Computed values

We ran a collision-limit estimate on CCSD(T)//PBE0-D3(BJ) on the gas-phase reaction [GeF2]2 → 2 GeF2 (remark: not checked against measurements) and found that its upper bound on log10(k∞/s⁻¹) at 200 °C is 8.6, its upper bound on log10(k∞/s⁻¹) at 300 °C is 10.2 and its upper bound on log10(k∞/s⁻¹) at 400 °C is 11.3.
When the reaction RuCl$_2$* + H* → RuCl* + HCl* on Al-terminated RuAl(100) is calculated with harmonic transition-state theory on rev-vdW-DF2 (remark: this method missed its lab check on barriers; only an estimate, as no saddle converged), the log10 of the forward rate coefficient in s⁻¹ per surface site at 200 °C, for unit coverages of the reactants is -2.3, the log10 of the forward rate coefficient in s⁻¹ per surface site at 300 °C, for unit coverages of the reactants is 0.6, the log10 of the forward rate coefficient in s⁻¹ per surface site at 400 °C, for unit coverages of the reactants is 2.6 and the log10 of the reverse rate coefficient in s⁻¹ per surface site at 300 °C, for unit coverages of the reacting species is 10.6.
When the reaction Hf* + F* + SiBr4(g) → HfBr* + SiFBr3(g) at a top Hf atom (originally bonded to 5 F and 1 O) on F-covered amorphous HfO$_2$ (6.7 F atoms/nm²) (1.19 nm² slab cell) is calculated with rev-vdW-DF2//r²SCAN+rVV10 (remark: not checked against measurements; one patch of a glass that a learned potential made; the surface is metastable, as it has a lower form), the reaction energy of the ligand's uptake is -0.29 eV.
When Ru migration by the interstitial mechanism in Mo2C (space group Pbcn) (axes a < c < b) is calculated with HSE06 on r²SCAN geometries (remark: not checked against measurements; a lower, disordered structure isn't counted; a hybrid on so coarse a k-mesh is unreliable in a metal), the energy barrier for migration parallel to [001] is 0.77 eV.
When Cu2Al3 (space group P-3m1) is calculated with PBEsol (remark: not checked against measurements), the square of the intraband plasma energy along the a axis is 40.2 eV² and the (ħω_p,c)² is 32.9 eV².
We ran DD-PBE0 on HSE06 geometries on C on Si's site next to Ge on Si's site in α-quartz SiO2 (space group P3221) (charge +1, spin 1/2, about C1 symmetry, nucleus: Si with 4 O at 1.60 to 1.66 Å, 1.66 Å from the atom with the most spin) (remark: the isotropic part lacks core polarization) and found that its isotropic hyperfine interaction with the ²⁹Si nucleus is 40.7 MHz and its ²⁹Si dipolar hyperfine coupling T (A∥ = a$_{iso}$ + 2T) is -0.78 MHz.
When P21/c-phase ZrO$_2$ with 12.5% of the cation sites taken by Y and 6.25% of the anion sites taken by F (relaxed lattice parameters and positions (zero stress), one Zr$_{28}$Y$_4$O$_{60}$F$_4$ SQS, no configurational averaging) is calculated with r²SCAN+rVV10, the lattice angle β is 99.2 degrees and the cell volume per cation is 35.92 Å3.
When H transfer to the surface, AlH$_2$(N(CH$_3$)$_2$)* → AlH(N(CH$_3$)$_2$)* + H*, on Al/Sc-terminated Al$_3$Sc(111) is calculated with harmonic transition-state theory on rev-vdW-DF2 (remark: this method missed its lab check on barriers), the base-10 logarithm of the forward reaction rate constant in s⁻¹ at 200 °C is 10.6, the base-10 logarithm of the forward reaction rate constant in s⁻¹ at 300 °C is 11.2, the base-10 logarithm of the forward reaction rate constant in s⁻¹ at 400 °C is 11.6, the log10 of the reverse rate coefficient in s⁻¹ per surface site at 300 °C, for unit coverages of the reacting species is 9.1 and the log10 of the reaction probability per incident gas molecule at 300 °C is 0.0.